{"compound": "step Ta(CH3)3Cl2* + H* → Ta(CH3)3Cl* + HCl* on Al3Ta(110) with Al termination", "method": "optB88-vdW//rev-vdW-DF2", "remark": "the same calculation in rev-vdW-DF2 missed its lab check; an adsorbed state has a lower form, perhaps behind a barrier; only an estimate, as no saddle converged", "activation energy relative to the separately adsorbed reactants [eV]": 0.63}
{"compound": "a-In–Ga–Zn–O with cation ratio In:Ga:Zn = 2:3:1", "system": "O atom (bonded to 2 In and 2 Ga; 3.76 Å from the defect) at an O vacancy holding one H (charge +1; as H on metal; the missing O was bonded to 2 In and 1 Ga; nearest metals Ga at 1.7 Å, In at 2.1 Å, In at 3.3 Å, In at 3.5 Å and Ga at 3.6 Å)", "method": "r2SCAN", "remark": "not checked against measurements; a learned potential made the glass; without the cell's charged background, about 0.2 eV higher per unit of positive charge; with the core hole its sign may differ", "O 1s binding energy shift without final-state effects, relative to the O average in the defect-free film [eV]": 0.22, "defect-induced initial-state shift in the O 1s binding energy of the same atom [eV]": 0.00}
{"compound": "t-phase (P42/nmc) HfO2 with Zr dopants on 25% of cation sites filling adjacent cation planes in turn, planes normal to b in the polar phase", "system": "fully relaxed Hf24Zr8O64 supercell", "method": "r2SCAN+rVV10", "remark": "this method missed its lab check", "relative energy (polar Pca2_1 phase = 0) [meV per formula unit]": 67.7}
{"compound": "low-density a-InGaZnO4 (ρ = 5.53 g/cm³)", "system": "O atom (bonded to 2 In and 2 Zn; 2.98 Å from the defect) at interstitial H (charge -1; as H on metal; nearest metals Zn at 1.7 Å, Zn at 1.9 Å, Zn at 2.1 Å, Ga at 2.7 Å and Zn at 2.7 Å)", "method": "HSE06 on r2SCAN geometries", "remark": "such values missed their lab check; a learned potential made the glass; usually not the lowest form at this charge", "C_Q(¹⁷O) [MHz]": 3.84}
{"compound": "MgO/BeO superlattice (rock salt, (001) orientation)", "system": "7 and 1 cation planes in turn, stress-free, space group Pmc21, pseudocubic axes a ≤ b", "method": "LDA", "remark": "not checked against measurements; functionals give different space groups", "mean Mg polar displacement along the a axis [Å]": 0.000, "mean Mg polar displacement along the b axis [Å]": 0.038, "mean Mg polar displacement along the c axis [Å]": 0.000, "point-charge polarization with formal ionic charges [μC/cm2]": 13.1}
{"compound": "H2S adsorbed on Ge(100)-(2×1), with one SH and one H on each dimer, and every SH on the same side of the row", "system": "coverage 0.78 per nm², intact", "method": "rev-vdW-DF2//r2SCAN+rVV10", "remark": "not checked against measurements", "adsorption energy (negative if bound) [eV]": -0.25}
{"compound": "gas-phase negative ion formation via e⁻ + BCl2(OH) → BCl(OH) + Cl⁻", "method": "CCSD(T)//ωB97X-D3(BJ)", "remark": "not checked against measurements", "thermodynamic energy threshold E_thr at 0 K [eV]": 1.59}
{"compound": "low quartz (SiO2)", "system": "Re_Si, net charge -1, spin quantum number 2, approx. C2 local symmetry", "method": "HSE06", "remark": "the ground state is unsure", "sum of O atomic spin populations [electrons]": 0.78, "sum of Re atomic spin populations [electrons]": 3.17, "sum of Si atomic spin populations [electrons]": 0.05}